{"compound": "Ge (Fd-3m) doped with 1.56 at.% substitutional In (6.8×10²⁰ cm⁻³)", "system": "periodic charge-neutral doping, pristine r2SCAN lattice constants, SOC not included, using the L-valley conduction band edge", "method": "LAK on r²SCAN geometries", "remark": "the same calculation in HSE06 missed its lab check", "optical band gap widening [eV]": 0.486, "m*_opt (holes) [m0]": 0.300, "unscreened Drude plasma energy [eV]": 1.77}
{"compound": "Ru(0001) surface with a 1/4 ML p(2×2) oxygen adlayer in hcp hollow sites", "system": "Cl atom (bonded to Zr) of intact adsorbed ZrCl4, adsorbed at an areal density of 0.99/nm²", "method": "RPBE ΔSCF on r²SCAN+rVV10 geometries", "remark": "its lab check passed, but had no case like this", "binding energy of the Cl 2p3/2 photoemission line (zero at the Fermi level, calibrated using one measured line) [eV]": 198.47}
{"compound": "bare Ge(100), with buckled dimers (p(2×2))", "system": "surface Ge atom (bonded to 3 Ge, and to C of the adsorbate; 0.4 Å below the adsorbate-free surface's top heavy atom) beside reacted AlMe3 (split into C2H6Al (on Ge) and CH3 (on Ge)), coverage 0.78 per nm²", "method": "PBEsol ΔSCF on r²SCAN+rVV10 geometries", "remark": "its lab check passed, but had no case like this; a 3p hole stands in for the 3d one; other products may be lower", "Ge 3d5/2 BE (vs. E_vac of the adsorbate-free surface, one-point calibration to experiment) [eV]": 33.77, "binding energy offset of the germanium 3d5/2 photoemission peak from the substrate's own peak [eV]": -0.05}
{"compound": "Mo(N(CH3)2) fragment adsorbed on the (111) surface of molybdenum", "method": "RPBE//rev-vdW-DF2", "remark": "the same calculation in rev-vdW-DF2 missed its lab check", "formation energy referenced to solid Mo and gas-phase CH4, NH3 and H2 [eV]": 1.50}
{"compound": "gas-phase dissociative ionization e⁻ + GaF3(PMe3) → GaF2(PMe3)⁺ + F + 2 e⁻", "method": "PBE0-D3(BJ)//ωB97X-D3(BJ)", "remark": "not checked against measurements", "thermochemical onset at 0 K [eV]": 11.62}
{"compound": "P_Al in CuAl2(001) (θ phase, Al termination, depth 2.3 Å)", "method": "RPBE on rescaled rev-vdW-DF2 geometries", "remark": "the same calculation in rev-vdW-DF2 missed its lab check on pure metals", "formation energy of substitutional P at the Al site relative to PH3(g) − 3/2 H2(g) and Al(s) [eV]": 0.82, "segregation energy E_seg with respect to the same type of site at a depth of 4.7 Å (negative if this site is favoured) [eV]": 0.02}
{"compound": "gaseous diethylzinc (ZnEt2)", "system": "Zn atom (bonded to 2 C), free molecule", "method": "r²SCAN ΔSCF on r²SCAN+rVV10 geometries", "remark": "its lab check passed, but lacked some of these elements", "core-level Zn 2p3/2 binding-energy shift (relative to Zn bonded to 2 C in gaseous ZnMe2) [eV]": -0.27, "initial-state part of the Zn 2p3/2 shift (relative to Zn bonded to 2 C in gaseous ZnMe2) [eV]": -0.05, "final-state (screening) part of the Zn 2p3/2 shift (relative to Zn bonded to 2 C in gaseous ZnMe2) [eV]": -0.22}
{"compound": "non-crystalline Al2O3 with 7.2 surface OH groups per square nanometer", "system": "reaction Mo(CO)6 → Mo(CO)5* + CO at a full inhibitor layer of methanethiol (bound by MeSH + OH* → CH3S* + H2O; 4.5 per nm²), less one molecule per cell,, 1.11 nm² periodic slab model", "method": "rev-vdW-DF2//r²SCAN+rVV10", "remark": "not checked against measurements; one patch of a glass that a learned potential made; the slab has a lower form", "overall reaction energy, separated reactants to separated products [eV]": 0.94}
{"compound": "non-crystalline InGaZnO4", "system": "O atom (bonded to 2 In and 2 Zn; 2.78 Å from the defect) at interstitial H (charge -1; as H on metal; nearest metals In at 2.1 Å, In at 2.1 Å, Zn at 2.7 Å, Ga at 2.7 Å and In at 2.7 Å)", "method": "r2SCAN meta-GGA", "remark": "not checked against measurements; a learned potential made the glass; usually not the lowest form at this charge; without the cell's charged background, about 0.2 eV higher per unit of positive charge; with the core hole its sign may differ", "initial-state O 1s core-level binding energy shift relative to the O average in the defect-free film [eV]": -0.01, "ΔE_B(O 1s, initial state) with respect to the same site in the defect-free cell [eV]": -0.08}
{"compound": "gas-phase dissociation GaMe(NEt2) → GaMe + NEt2", "method": "PBE0-D3(BJ)//ωB97X-D3(BJ)", "remark": "not checked against measurements", "energy required to break the bond at T = 0 K [eV]": 1.50}
{"compound": "t-Hf0.5Zr0.5O2 (space group P42/nmc) with uncompensated vacancies on 3.12% of the O sublattice", "system": "Hf16Zr16O62 SQS supercell, one configuration, matched to the polar phase's (111) plane at +2% biaxial strain, own lowest-energy orientation", "method": "r²SCAN+rVV10", "remark": "the tetragonal cell is distorted, and is tetragonal only on average", "V/N_cation [Å^3]": 33.74, "mean of the two in-plane normal stresses (positive in tension) [GPa]": 2.3}
{"compound": "4H-SiC", "system": "Ni in an interstitial position", "method": "DD-RSH-CAM", "remark": "a lower state may be missing; less sure for a partly filled d or f shell; this method missed its lab check", "(2+/+) double donor level above the valence band [eV]": 1.39, "(2+/+) double donor level below the conduction band [eV]": 1.94, "(+/0) donor level above the valence band [eV]": 1.67, "(+/0) donor level below the conduction band [eV]": 1.67}
{"compound": "Os substitutional at the W site of freestanding single-layer 2H-WSe2", "method": "rev-vdW-DF2", "remark": "a lower bound, as the guest's own compounds aren't counted; not checked against measurements", "neutral defect formation energy under W-rich conditions, with μ_Os referenced to hcp Os [eV]": 2.57, "neutral defect formation energy under Se-rich conditions, with μ_Os referenced to hcp Os [eV]": 1.09}
{"compound": "α-cristobalite SiO2(101) surface with 4.9 single silanols/nm²", "system": "etch step (*O)3Si(CF3) + H2O(g) → (*O)3Si(OH) + CHF3(g) (H2O replacing CF3), lateral cell size: 1.63 nm²", "method": "HSE06-D3(BJ)//r²SCAN+rVV10", "remark": "r2SCAN+rVV10 missed its lab check on barriers; a higher saddle may lie on the way", "activation barrier relative to the adsorbed reactants [eV]": 1.71, "transition-state energy relative to the separated reactants [eV]": 1.17, "reverse activation energy relative to the adsorbed products [eV]": 2.93}
{"compound": "adlayer of WCp on W(110)", "system": "periodic surface cell of 1.78 square nanometres", "method": "RPBE//rev-vdW-DF2", "remark": "not checked against measurements", "average formation energy per adsorbate with respect to solid W, CH4 gas and H2 gas, 0.6 adsorbates/nm² [eV]": 5.93, "average formation energy per adsorbate with respect to solid W, CH4 gas and H2 gas, 1.7 adsorbates/nm² [eV]": 5.87, "average formation energy per adsorbate with respect to solid W, CH4 gas and H2 gas, 2.2 adsorbates/nm² [eV]": 6.04, "average formation energy per adsorbate with respect to solid W, CH4 gas and H2 gas, 2.8 adsorbates/nm² [eV]": 5.97, "average formation energy per adsorbate with respect to solid W, CH4 gas and H2 gas, 3.4 adsorbates/nm² [eV]": 6.14, "average formation energy per adsorbate with respect to solid W, CH4 gas and H2 gas, 3.9 adsorbates/nm² [eV]": 6.47}
{"compound": "interstitial F at the coincidence interface of C54 TiSi2(001) with Ta-terminated WC-type TaN(0001)", "system": "most stable site, one solute atom per 1.38 nm², matched at 7:19 surface cells, rotated by 4.2°, TaN strained by -1.2% and -1.8%, with a the shortest axis and c the longest", "method": "r2SCAN meta-GGA", "remark": "an idealized interface, with no sites tried inside the TaN; the host has moments that may be an artifact", "r_min(F–Ti) measured from the solute [angstrom]": 1.97, "r_min(F–Ta) measured from the solute [angstrom]": 2.08, "r_min(F–Si) measured from the solute [angstrom]": 2.61, "Q_Bader(F solute) [e]": -0.81, "Voronoi cell volume of the F solute [Å^3]": 14.7}